Computed values

formula  symmetry  case  method  remark  result  lab value
Ti2TaNbGe2  P-4m2  -  r2SCAN  -  ρλ product along [001] 20.85 10⁻¹⁶ Ω m²  -
iron platinum (FePt)  P4/nmm  -  PBEsol  -  near-Fermi-level density of states (DOS, window half-width ≈ 0.2 eV) 0.803 states/eV per atom; mean Fermi speed 3.804 10⁵ m/s; spin polarisation in the vicinity of the Fermi level -30.43 %; largest atomic spin magnetic moment 2.827 μ_B  FePt (CuAuI type, P4/mmm): ordered moment = 2.8 μB (for Fe, 300 K, atomically ordered)
Cu3Ir4Ge2 (copper iridium germanide)  P-3m1  -  MACE-MPA-0 (machine-learned potential)  without LO-TO splitting  highest Γ-point phonon frequency 215 1/cm  -
RbKZn2Sb2  P-3m1  -  LDA  -  ΔEf -0.35 eV atom⁻¹  -
BeO2  Pa-3  -  PET-OMat-S (machine-learned potential)  -  longitudinal sound velocity vl (polycrystalline) 10.37 km/s; S-wave velocity of the polycrystalline material 5.824 km/s; elastic-constant Debye temperature TD 1022 K  -
InAlO3  Pm-3m  -  SevenNet-l3i5 (machine-learned potential)  -  bulk modulus B0 192 GPa  -
ordered W0.75Mo0.25Se0.5Te1.5  P3m1  -  r²SCANh  -  calculated minimum vertical band gap 0.632 eV  -
CaCdO2 (calcium cadmium oxide)  R-3m  -  vdW-DF-cx  -  orientationally averaged effective hole mass (harmonic average) 0.792 m_0  -
cobalt phosphosulfide (CoPS)  P2_13  -  PBEsol+U  -  cell volume per atom 12.8 Å³/atom  -
NbTaC2  R-3m  -  r2SCAN  -  near-Fermi-level density of states (DOS, window half-width ≈ 0.2 eV) 0.329 states/eV per atom; mean Fermi speed 7.681 10⁵ m/s; direction-averaged Drude plasma frequency 7.221 eV; in-plane Drude plasma frequency 7.465 eV; c-axis unscreened plasma energy 6.708 eV; orientation-averaged ρλ product 8.135 10⁻¹⁶ Ω m²  -
Li-Mg-Zn-Al compound LiMg3Zn6Al2  R3m  -  r2SCAN  -  ρ_calc 4.442 g/cm³; ⟨dNN⟩ 2.726 Å; cell parameter a 5.186 Å; c 25.33 Å; mean Mg–neighbor distance (16 nearest neighbors) 3.074 Å; mean Li–neighbor distance (16 nearest neighbors) 3.063 Å  -
Rb2KTlBr4  P2/m  on the lattice of Rb2KTlI4  N12  without LO-TO splitting  highest Γ-point phonon frequency 82 1/cm  -
Ca-Y-Pt-Cd compound CaY3Pt4Cd2  C2  -  mTASK  -  near-Fermi-level density of states (DOS, window half-width ≈ 0.4 eV) 0.469 states/eV per atom  -
Hf-Mn-Cu-Zn compound HfMnCu3Zn  R3m  -  LDA  not the ground state  near-Fermi-level density of states (DOS, window half-width ≈ 0.4 eV) 0.841 states/eV per atom; spin polarisation in the vicinity of the Fermi level -47.59 %; largest atomic spin magnetic moment 2.435 μ_B  -
ordered In0.5Al0.5Sb  P3m1  +1.5% biaxial strain in the (11-20) plane  mTASK  -  calculated minimum vertical band gap 1.042 eV  -
Y2Pd2O5 (yttrium palladium oxide)  P4_2/m  -  DD-RSH-CAM+SOC  -  calculated bandgap energy 4.00 eV  -
CdBe5S4Te2  P3m1  -  r2SCAN  -  CBM effective mass 0.50 m_0  -
ZrGa2Ge (zirconium gallium germanide)  P4/mmm  -  r2SCAN  -  cell volume per atom 17.5 Å³/atom  -
CuAuZnGeS4  I-4  -  r²SCAN+D3(BJ)-ATM+SOC  -  calculated minimum vertical band gap 0.656 eV  -
VOsSb (vanadium osmium antimonide)  F-43m  -  PBEsol  -  longitudinal sound velocity vl (polycrystalline) 4.918 km/s; S-wave velocity of the polycrystalline material 2.216 km/s; elastic-constant Debye temperature TD 283.1 K  -
NiAlGe (nickel aluminum germanide)  F-43m  at 4 GPa  PET-OMAD-S (machine-learned potential)  without LO-TO splitting  highest Γ-point phonon frequency 312 1/cm  -
Au-Mn-Zn compound AuMn2Zn  I-4m2  -  PBEsol  not the ground state  ΔEf 0.15 eV atom⁻¹  -
HfSnPtS6  P3m1  -  optB88-vdW  -  ΔEf -0.97 eV atom⁻¹  -
Y-Zn-Al compound YZn3Al2  P6/mmm  -  BEEF-vdW  -  ΔEf -0.21 eV atom⁻¹  -